compound	symmetry	system	method	result
lanthanum cobalt oxyphosphide	-	(100)-oriented film, thickness of about 10 Å, with substitution of the outermost La by Y	GGA-PBEsol	E_vac − EF 4.1 eV
Cu2Al	P-3m1	(10-10) surface plane, slab thickness = 3.6 Å	HISS	N(E) within ~0.2 eV of EF 0.345 states/eV per atom
Y2Rh2Zn	Immm	(010) surface plane, slab thickness = 11.6 Å	GGA-PBEsol	E_vac − EF 3.6 eV
Ba2OHI	C2/m	(100) surface plane, slab thickness = 18.2 Å	HISS	computed bandgap energy 4.4 eV
Na2ZrCl6	R-3	sheet, 3 layers	r²SCAN+D3(BJ)-ATM	direction-averaged hole mass mh (harmonic mean) 6.651 m_0
Sc2Cu3Ga	R-3m	substitutional Cd impurity at the Ga site, site fraction 1/4	optB88-vdW	N(E) within ~0.4 eV of EF 0.894 states/eV per atom
MgPb3S3Se	Cm	-	HISS	computed minimum direct energy gap 1.977 eV; direction-averaged hole mass mh (harmonic mean) 0.240 m_0
Sc3Cu3SiGe2	P-62m	(10-10) surface, 5.6 Å film	HSE	computed bandgap energy 0.0 eV